[r2SCAN] ScNbSi [P4/nmm]: density = 4.93 g cm⁻³, signed distance to the hull of all other phases (positive above) = 0 meV per atom, cohesive energy = 5.74 eV atom⁻¹, density of states at the Fermi level = 0.47 per eV per atom
[r2SCAN] Ho3Cu3Sb4 [I-43d]: shear modulus G = 56 GPa, Young modulus = 138 GPa
[r2SCAN, against HSE06's band edges] La2O2(O2) [C2/m], chlorine interstitial defect: acceptor energy level EA measured from the top of the valence band = 1.19 eV, deepest defect level measured from the nearest band edge = 1.19 eV
[a calculation of effective masses (r2SCAN on HSE06's structure, without spin-orbit coupling)] ordered Sr0.25Ca0.75O [Pm-3m]: energy separation between the CBM and the opposite-spin conduction band edge = 0.00 eV, interband spacing to the next-higher band at the electron band edge = 0.00 eV, smallest separation ΔE_min to the next band for near-edge hole states = 0.00 eV, hole effective mass in the lightest direction = 1.26 mₑ, highest hole effective mass in any crystal direction = 1.26 mₑ, magnitude of the exchange splitting of the valence band edge = 0.00 eV
[r2SCAN] Ag2BiCuO4 [P1]: density = 8.02 g cm⁻³, signed distance to the hull of all other phases (positive above) = 88 meV per atom, cohesive energy = 3.49 eV atom⁻¹
[r2SCAN+rVV10] 2H-TaSe2 [P63/mmc], no spin: density = 8.38 g cm⁻³, cohesive energy = 5.51 eV atom⁻¹, density of states at the Fermi level = 0.856 per eV per atom; vs expt.: TaSe2 (2H, P63/mmc): density 8.66 g/cm³
[r2SCAN] Mo11RhSi24 [P1], (01-1) facet: surface energy = 1.7 J/m²
[r2SCAN] CaGeO3 [Cmcm]: theoretical band gap Eg = 3.4 eV